Calculated properties

| Crystal | Symmetry | System | Method | Remark | Result |
|---|---|---|---|---|---|
| rock-salt zirconium nitride | - | shear strain of +2.25% between the [001] and [110] directions | HISS | - | lowest zone-centre optic mode frequency (negative when imaginary) 518.9 cm-1 |
| PdIn2 | I4/mcm | - | r2SCAN | without LO-TO splitting | highest Γ-point phonon frequency 197 cm-1 |
| CoNiAgIr | Pmm2 | -0.5% uniaxial strain along [010] | SevenNet-l3i5 (machine-learned potential) | - | lowest zone-centre optic mode frequency (negative when imaginary) 60.87 cm-1 |
| ordered Ta0.5Nb1.5Se | P4mm | +3% biaxial strain parallel to (001), zero out-of-plane strain | vdW-DF-cx | - | calculated E_gap 0.00 eV |